DFT results

When an O atom (bonded to 4 In; 3.11 Å from the defect) at an O vacancy holding one H (charge +1; as H on metal; the missing O was bonded to 1 In, 1 Ga and 1 Zn; nearest metals Ga at 1.8 Å, Zn at 2.0 Å, In at 2.2 Å, In at 3.3 Å and In at 3.7 Å) in amorphous phase of In-Ga-Zn-O with 10:1:1 cation stoichiometry is calculated with HSE06 on r2SCAN geometries (remark: such values missed their lab check; a learned potential made the glass; the structure isn't a minimum in HSE06), the ¹⁷O quadrupole coupling constant (C_Q) is -1.71 MHz.
When an O atom (bonded to 3 Ga; 3.00 Å from the defect) at interstitial H (charge +1; as a hydroxyl; nearest metals Ga at 2.4 Å, Ga at 2.4 Å, Ga at 2.8 Å, Ga at 3.0 Å and Ga at 3.3 Å) in Ga₂O₃ with an amorphous structure is calculated with r2SCAN (remark: not checked against measurements; a learned potential made the glass; without the cell's charged background, about 0.2 eV higher per unit of positive charge; with the core hole its sign may differ), the initial-state O 1s binding energy relative to the average for oxygen in the defect-free film is 1.07 eV and the O 1s binding energy shift in the initial-state approximation, relative to the same atom without the defect is 0.61 eV.
We ran HSE06 on N_O near the a-HfO₂/a-InGaZn₄O₇ interface (4.0 Å from interface 2 in a-InGaZn₄O₇, coordinated by 1 Ga and 2 Zn) (remark: one site in one model) and found that its spin-only total magnetic moment of the supercell, charge state +4 is 1 Bohr magnetons, its length of the shortest bond formed by the N atom, with O, charge state +4 is 1.309 angstrom, its Q(N) from IAO analysis, charge state +4 is 0.12 e and its Hirshfeld spin moment of the N atom carrying the most spin, charge state +4 is 0.50 Bohr magnetons.
We ran r2SCAN+rVV10 on the band of the Si-Cl stretch of Cl bonded to Si (mixed with the antisymmetric Si-C stretch of C bonded to four Si; 2 modes per cell) at the reacting site after the step SiH2Cl2(g) → SiH2Cl* + Cl* (at the two atoms of one dimer (bare Si and bare C)) on otherwise hydrogen-saturated 2×1 silicon (001) surface (cell area 2.4 nm²) (remark: the product may have lower forms; less sure, as it couples to atoms that were held) and found that its intensity-weighted average harmonic wavenumber is 518 cm^-1 and its harmonic wavenumber after deuteration (H → D) is 516 cm^-1.